DFT results

Compound  Space group  System  Theory  Remark  Result
rutile germanium dioxide  -  missing oxygen atom paired with a hydrogen interstitial (v_O–H_i), in the q = +1 charge state  r2SCAN meta-GGA  the H fills the vacancy  average Bader charge of 2 Ge atoms 1.9 Å from the defect center 2.46 e; QTAIM charge of a single Ge atom 2.2 Å away from the defect centre 2.50 e; QTAIM charge of a single O atom 2.4 Å away from the defect centre -1.27 e; average Bader charge of 4 O atoms 2.6 Å from the defect center -1.28 e; average Bader charge of 4 O atoms 2.7 Å from the defect center -1.28 e; average Bader charge of 2 O atoms 2.9 Å from the defect center -1.28 e
elementary step AlH(CH3)2Cl* + * → AlH(CH3)2* + Cl* on Ni2Al3(10-11) with Al termination  -  -  rev-vdW-DF2  this method missed its lab check; an earlier saddle may be higher  activation energy (E_a) relative to the adsorbed reactant state 0.09 eV
Nb4N3  I4/mmm  Os migration by the vacancy mechanism, on Nb's site, paired with a vacancy of Nb  RPBE on r2SCAN geometries  the same calculation in r2SCAN missed its lab check  diffusion activation energy at constant vacancy concentration 2.90 eV
zinc sulfide (ZnS)  P6_3mc, no. 186  wurtzite phase, under pure shear stress on the (0001) plane in the [1-100] direction  r2SCAN meta-GGA  -  strain energy at 35% shear strain 170.9 meV/atom
gas-phase protolysis MoO2(acac)2 + CH3OH → MoO2(CH3O)(acac) + Hacac  -  Hacac: acetylacetone (enol), acac: acetylacetonate  ωB97X-D3(BJ)  -  entropy change of the reaction at 298 K and 1 bar 33.9 J/(mol K); ZPE correction to ΔH_rxn 1.8 kJ mol⁻¹
protonolysis reaction Mo(CH3O)2Cl2(g) + CH3OH(g) → Mo(CH3O)3Cl(g) + HCl(g)  -  -  PBE0-D3(BJ)//ωB97X-D3(BJ)  the same calculation in ωB97M-V missed its lab check on transition metals' reaction enthalpies  ΔH of reaction at 298 K 26.7 kJ mol⁻¹
a 6-layer stack of BN in Ab Ca Bc Ca Ab Bc stacking  -  sites lettered from the bottom, anions in capitals  rev-vdW-DF2 with spin-orbit coupling  not checked against measurements  ⟨φ⟩_2 − ⟨φ⟩_1 (layer averages of the electrostatic potential at the atoms, numbered from the lowest layer) -107.9 mV; ⟨φ⟩_3 − ⟨φ⟩_2 (layer averages of the electrostatic potential at the atoms, numbered from the lowest layer) -134.9 mV; ⟨φ⟩_4 − ⟨φ⟩_3 (layer averages of the electrostatic potential at the atoms, numbered from the lowest layer) 136.8 mV; ⟨φ⟩_5 − ⟨φ⟩_4 (layer averages of the electrostatic potential at the atoms, numbered from the lowest layer) 139.9 mV; ⟨φ⟩_6 − ⟨φ⟩_5 (layer averages of the electrostatic potential at the atoms, numbered from the lowest layer) 107.9 mV
polar o-phase (Pca21) Hf0.5Zr0.5O2 (111) layer between two grounded Pt (111) contacts  -  6 cation planes thick, ordered alloy, fcc Pt strained to fit the film, abrupt single-domain model, polarization counted from cubic fluorite, with 1 O added for each outermost cation at its top interface, polarized away from the top interface  TASK on r2SCAN+rVV10 geometries  not checked against measurements; an electrode reconstructed  normal component of the electric field within the film (negative if directed against the polarisation) -5.1 MV/cm